Computed values

Crystal & Theory & Remark & Energy change on moving from the terrace to the foot of the step [eV] \\
\hline
a single Mg adatom at a B step (with a triangular microfacet) of Pd(111) & PBEsol & the program warned about an electronic state & -0.709 \\
a single In adatom at a close-packed step of Rh(100) & RPBE & - & -0.320 \\
a single Co adatom at a B step (with a triangular microfacet) of Au(111) & RPBE & - & -0.558 \\
single Au adatom at an A step (with a square microfacet) of Zr(0001) & r2SCAN+rVV10 & the slab's magnetism may be an artefact & -0.505 \\
a single Zr adatom at an A step (with a square microfacet) of Ag(111) & RPBE & the adatom is metastable, as it's lower once it enters or rearranges the surface; functionals disagree on its spin & -0.790 \\
a single Au adatom at an A step (with a square microfacet) of Ir(111) & r2SCAN+rVV10 & - & -0.873 \\
a single Bi adatom at a B step (with a triangular microfacet) of Ru(0001) & r2SCAN+rVV10 & the slab's magnetism may be an artefact & -0.554 \\
single Zn adatom at a densely packed step edge of Mo(110) & RPBE & - & -0.517 \\
isolated Ta atom adsorbed at the B-type ledge of Re(0001) (triangular microfacet geometry) & PBEsol & - & -1.059 \\
a single Sb adatom at a B step (with a triangular microfacet) of Pt(111) & RPBE & - & -0.312 \\
single Cu adatom at an A step (with a square microfacet) of Zn(0001) & PBEsol & the adatom is metastable, as it's lower once it enters or rearranges the surface & -1.120 \\
single Ag adatom at a densely packed step edge of V(110) & PBEsol & - & -0.313 \\
single In adatom at an A step (with a square microfacet) of Ni(111) & RPBE & - & -0.478 \\
single Cr adatom at a densely packed step edge of Al(100) & RPBE & - & -0.326 \\
isolated Mo atom adsorbed at the B-type ledge of Mg(0001) (triangular microfacet geometry) & PBEsol & the adatom is metastable, as it's lower once it enters or rearranges the surface; functionals disagree on its spin & -1.072 \\